DFT results

Crystal, Symmetry, System, Theory, Remark, Result
bare (001)-oriented monoclinic ZrO₂ surface, -, "etch step *ZrCl + HCl(g) → *ZrCl-Cl + H (on 1 O), where Cl is shared with Zr (HCl splitting its H-Cl bond; once the site has reacted with 1 HCl), 1.07 nm² surface cell", r2SCAN+rVV10, "the surface is metastable, as it has a lower form", "vacuum-aligned HOMO level of the starting slab -7.33 eV; slab conduction band minimum (CBM) including surface states, relative to vacuum, before reaction -3.42 eV; μ⊥(products adsorbed) − μ⊥(initial surface) per cell, positive toward the vacuum 0.02 e Å"
amorphous Al2O3 with 7.2 OH per nm², -, "C atom (in a molecule with no bond to the surface; bonded to H, 2 C and Ru; C-C 1.42 to 1.43 Å, C-Ru 2.19 Å; one of 2 alike) of intact adsorbed tricarbonyl(1,3-cyclohexadiene)ruthenium, coverage 0.90 per nm²", PBEsol ΔSCF on r2SCAN+rVV10 geometries, "its lab check passed, but had no case like this; one small patch, and a learned potential made the glass; the surface is metastable, as it has a lower form", "C 1s binding energy (referenced to the vacuum level of the adsorbate-free surface, calibrated to one measured line) 290.68 eV"
Ga-vacancy defect near the interface of a pseudomorphically strained Al₀.₂₅Ga₀.₇₅N epilayer on GaN(0001), -, "4.2 Å deep on the Al₀.₂₅Ga₀.₇₅N side of interface 1 with Ga-polar (0001) GaN, 4 N neighbours", HSE, one site in one model; this method missed its lab check, isotropic 14N hyperfine parameter at the most spin-polarized atom in charge state -2 35.0 MHz
the reaction Rh(Me-amd)(CO)2(g) + 2 H2O(g) → Rh(s) + CH3NC(CH3)NCH2(g) + 2 CO2(g) + 5/2 H2(g), -, "Me-amd: N,N'-dimethylacetamidinate", r2SCAN+rVV10//rev-vdW-DF2, "this method missed its lab check, putting depositions too far uphill", "electronic contribution to the reaction energy 1.19 eV; ΔrG at 200 °C, pi = 1 bar for every gas -0.58 eV; ΔrG at 300 °C, pi = 1 bar for every gas -0.84 eV; ΔrG at 400 °C, pi = 1 bar for every gas -1.11 eV"
InGaZnO4, P2/m, "Sb on Ga's site, Ga and Zn ordered in rows, charge 0, atom: O with 1 Sb at 2.02 Å, 2 Zn at 2.02 Å and 1 Ga at 2.30 Å, 2.0 Å from the defect", r2SCAN ΔSCF, such values missed their lab check, O 1s XPS chemical shift vs. the equivalent site in the defect-free crystal 0.06 eV; O 1s core-level shift with respect to the site-averaged pristine bulk value 0.14 eV; initial-state contribution to the O 1s core-level shift relative to the same site in the perfect crystal 0.37 eV; final-state contribution to the O 1s core-level shift relative to the same site in the perfect crystal -0.31 eV
(101)-oriented alpha-cristobalite SiO₂ with 4.9 Q3 Si-OH surface sites per nm², -, "band of the bend of OH bonded to Si (mixed with the bend of OH bonded to Ga; the lower in wavenumber of 2 such; 2 modes per cell) at the reacting site before the step Ga-O-H* + HfCl4 → Ga-O-HfCl3* + HCl (earlier: GaMe3 binds at O-H and loses Me as CH4, then H2O replaces the grafted group's Me with OH, releasing CH4 (twice)), cell area 1.6 nm²", GGA-PBEsol, not checked against measurements; another conformer than in r2SCAN+rVV10, infrared band strength per cell for out-of-plane polarisation 30 km/mol
chlorinated m-HfO₂(1̄11) with 2.3 on-top Cl and 6.9 bridge-site Cl per nm², -, "recoil ejection of HfCl3 from the surface, HfCl₃ (bridging ligands included) given a 17.21 eV kick normal to and out of the surface, 4 Hf-O and 5 Cl-Hf bonds to the surface, Hf lying 2.16 Å below the top atom, 1.31 nm² lateral cell, 0 K, one MD run", r2SCAN molecular dynamics, "may be off, as the trajectory didn't conserve energy well", highest force resisting detachment of HfCl₃ from the surface 6.86 eV/Å; vertical displacement of HfCl₃ at maximum force 0.61 Å; ejection angle from the surface normal as the HfCl₃ clears the surface 21 deg; parallel kinetic energy E∥ of HfCl₃ on clearing the surface 0.28 eV; kinetic part of the HfCl₃ rovibrational energy at escape 0.19 eV; substrate kinetic energy as HfCl₃ escapes from the surface 3.66 eV
cubic Ir, Fm3̄m, "[11̄2]-oriented step edge on the (110) face, no reconstruction, monolayer-high, from the (7 5 1̄) vicinal surface with 6.6 Å wide terraces", GGA-PBEsol, -, "reduction in step energy per period due to relaxation 82 meV; broken-bond count per step-edge repeat length (terrace contribution subtracted, neighbour cut-off 3.25 Å) 1; translational period parallel to the ledge 4.70 Å; ledge height 1.36 Å"
W, Im-3m, "ordered alloy with Mg on 1 of 16 W sites, neutral W15Mg cell of symmetry Pm-3m, in tension along [100], other stresses relaxed", r²SCAN, not checked against measurements; earlier instabilities weren't tested, ideal tensile strength (first maximum of the true stress) 27.9 GPa; critical engineering strain εc at peak tensile stress 15 %; solute-induced relative change in the host's ideal strength in tension -13.7 %
amorphous Si₃N₄ terminated with 4.3 F and 4.3 NH per nm², -, "O atom (in O2; bonded to O, and to Si of the surface) of reacted O3 (split into O (on N) and O2 (on Si)), θ = 0.86 nm⁻²", r2SCAN ΔSCF on r2SCAN+rVV10 geometries, "not checked against measurements; one small patch, and a learned potential made the glass; the surface is metastable, as it has a lower form; other products may be lower", chemical shift ΔEb of the oxygen 1s binding energy relative to oxygen bonded to oxygen in O₃ vapour -3.81 eV; oxygen 1s binding energy shift excluding final-state relaxation (measured from O bonded to one neighbouring O in O₃ vapour) -1.44 eV; final-state effect on the oxygen 1s core-level shift from oxygen bonded to another O atom in an isolated O₃ molecule -2.37 eV
amorphous Ga-Zn-O with Ga:Zn = 1:5, -, "O atom (of a hydroxyl; neighbours Zn at 2.01 Å (which has 4 O), Zn at 2.03 Å (4 O), Zn at 2.07 Å (4 O); H at 0.968 Å; 0.97 Å from the defect) at interstitial H (charge +1; as a hydroxyl; nearest metals Zn at 2.3 Å, Zn at 2.5 Å, Zn at 2.5 Å, Zn at 2.6 Å and Zn at 2.7 Å), 1 eV broadening, energies calibrated against the measured ZnO peak", LAK with a full core hole on r2SCAN geometries, not checked against measurements; a learned potential made the glass, absolute height of the 1st of 2 peaks in the oxygen K-edge absorption spectrum 1.29 Mb; O K-edge absorption cross section at the 2nd of 2 peaks 1.16 Mb
amorphous In-Zn-O with In:Zn = 5:1, -, "O atom (neighbours Zn at 2.11 Å (which has 5 O), Zn at 2.16 Å (4 O), In at 2.17 Å (5 O), In at 2.18 Å (3 O); 2.62 Å from the defect) at an O vacancy (charge 0; the missing O was bonded to 2 In and 1 Zn; nearest metals In at 1.2 Å, In at 2.1 Å, Zn at 2.2 Å, Zn at 3.1 Å and In at 3.4 Å), 1 eV broadening, energies calibrated against the measured ZnO peak", r2SCAN with half a core hole, such values missed their lab check; a learned potential made the glass, photon energy at which the O K-edge absorption cross section first reaches 0.25 Mb 530.83 eV; centre of gravity of the oxygen K-edge X-ray absorption spectrum over 528–548 eV 538.27 eV; 1st peak energy in O K-XANES (of 5 peaks) 532.3 eV; O K-edge XAS peak position (peak 2 of 5) 535.1 eV; photon energy at the 3rd of 5 O K-edge absorption maxima 536.5 eV; O K-edge XANES peak energy (peak 4 of 5) 540.4 eV
"vacancy-compensated Sr-doped Pca2₁ Hf₀.₅Zr₀.₅O₂, Sr on 3.12% of cation sites and vacancies on 1.56% of O sites", -, "(111) layer under equibiaxial strain of +2%, one Zr₁₆Hf₁₅SrO₆₃ special quasi-random cell, domain-wall-free switching through Pbcm with oxygen displaced across the cation layers", r²SCAN, not checked against measurements, "switching barrier Eb 164.6 meV per formula unit; energy offset of the reversed-polarization state from the starting state, without dopant migration -0.5 meV per formula unit; ferroelectric polarization Ps along c, half of the total reversal 2P_s 70.6 μC/cm²"
amorphous Ga-Zn oxide (Ga:Zn = 5:1), -, "O atom (bonded to 3 Ga; 2.46 Å from the defect) at an O vacancy (charge 0; the missing O was bonded to 3 Ga; nearest metals Ga at 1.5 Å, Ga at 1.7 Å, Ga at 2.9 Å, Ga at 3.0 Å and Zn at 3.5 Å)", HSE06 on r2SCAN geometries, such values missed their lab check; a learned potential made the glass, nuclear quadrupole coupling constant C_Q of ¹⁷O 6.01 MHz
amorphous In₂O₃, -, "In atom (bonded to 6 O at 2.10 to 2.44 Å), pristine structure from quench run 5", HSE06 on r2SCAN geometries, "such values missed their lab check, which had only other elements; a learned potential made the glass", ¹¹⁵In NMR quadrupolar coupling parameter C_Q 160 MHz
CH₃OH* → CH₃* + OH* on the Mo(321) surface with 1.2 PhEt nm⁻² preadsorbed, -, "1.67 nm² cell, PhEt: ethylbenzene", rev-vdW-DF2, -, "carbon-oxygen distance in the activated complex (bond being broken) 1.83 Å; transition-state imaginary-mode wavenumber with immobile slab atoms, sign dropped 526 cm⁻¹; net atomic Bader charges summed over the adsorbate in the transition state -0.38 e; zero-point vibrational energy correction to the forward reaction barrier -0.14 eV"
a-GeO₂, -, "reaction Ge-O + CH3OH → Ge-OCH3 + H-O of one molecule with one Ge-O bond, local geometry of one site selected for a low transition state: Ge–O 1.77 Å, Ge–O–Ge 124°, 4 O nearest neighbours at the attacked Ge, 2 Ge at the leaving O", r2SCAN on r2SCAN+rVV10 geometries, not checked against measurements; a learned potential made the glass; other bonds change too, pre-reaction complex (PRC) formation energy from the free gas molecule and the empty glass host -0.71 eV
zinc blende Zn0.67Mg0.33O with uncompensated vacancies on 4.17% of the O sites, -, "σ = 0, single SQS configuration, Zn₃₂Mg₁₆O₄₆", HSE06 on r2SCAN+rVV10 geometries, not checked against measurements, "valence-band maximum relative to that of the wurtzite phase, aligned at the anions 0.19 eV; conduction-band offset relative to the wurtzite phase, aligned at the anions -0.35 eV"
one Xe atom on free-standing monolayer h-BN with a 13-atom hole (the three rings about one B) whose 9 rim atoms each carry one H, -, at the top of the permeation barrier, r2SCAN+rVV10, -, "distance d from the membrane midplane 0.01 Å; radial distance from the surface normal through the defect centre 0.01 Å; Bader net charge Q_Xe 0.03 e; nearest-neighbor distance from guest Xe to sheet H 2.94 Å; mean outward in-plane relaxation of the nearest atoms around the opening, away from the guest 0.01 Å; max. atomic displacement (sheet) 0.19 Å"
RuTi, Pm-3m, "Os migration by the vacancy mechanism, on Ru's site, paired with a vacancy of Ru", RPBE on r2SCAN geometries, not checked against measurements, solute–vacancy binding energy (positive = attractive) 0.05 eV
O migration toward the Al/Rh-terminated (110) face of RhAl from just beneath it, -, "1.3 oxygen atoms per square nanometer, reaching the best surface site from the best buried site no deeper than 2.15 Å", rev-vdW-DF2, not checked against measurements, overall ΔE‡ (no ZPE correction) 0.06 eV; zero-point energy correction to the barrier -0.01 eV; attempt frequency at 300 °C 2.7e+12 s⁻¹
reaction HI* → H* + I* on Ru(0001) precovered with 1.3 PhEt per nm², -, "1.59 nm² cell, PhEt: ethylbenzene", rev-vdW-DF2, this method missed its lab check on clean surfaces' barriers, activation barrier relative to the adsorbed reactant 0.18 eV; reverse activation barrier from the separately adsorbed products 2.40 eV